{"compound": "Na2HfO3", "space_group": "C2/m", "method": "HSE06", "calculated band gap [eV]": 6.5}